Computed values

compound	case	theory	remark	result
α-cristobalite SiO<sub>2</sub>(101) with a single-silanol density of 4.9 nm⁻²	reaction O-SiHCl2* + NH2 → O-SiCl2* + NH3 (hydrogen abstraction by a radical; following O-H* + SiHCl3 → O-SiHCl2* + HCl; the grafted Si is bonded to one O of the surface), cell area 1.63 nm²	HSE06-D3(BJ)//r2SCAN+rVV10 with a ωB97M-V cluster correction	not checked against measurements; no other adsorption site was searched	pre-reaction adsorption energy (negative = energetically favorable) -0.05 eV
otherwise H-covered Si(001)-2×1 with rebonded SB steps	reaction PCl3(g) → PCl2* + Cl* (dissociative adsorption) at two neighbouring rebonded atoms at a step's foot (bare Si and bare Si), 4.73 nm² cell	HSE06-D3(BJ)//r2SCAN+rVV10	not checked against measurements	ΔE<sub>ads</sub> before reaction (negative if bound) -1.70 eV; energy change on going from the separated reactants to the product -3.62 eV
Si(001) surface with a 2×1 surface unit cell and H termination	reaction Ge2H6(g) + H* → GeH3* + GeH4(g) (exchange with a surface group; the molecule's Ge atom gives one of its own H atoms to the leaving group, and takes the surface's) at a surface Ge atom next to Ge, 2.36 nm² supercell	rev-vdW-DF2//r2SCAN+rVV10	not checked against measurements	ΔE<sub>ads</sub> before reaction (negative if bound) -0.34 eV; reaction energy from separated reactants to separated products -0.29 eV; reaction energy to the adsorbed product state, referenced to the separated reactants, before desorption -0.50 eV; product desorption energy 0.21 eV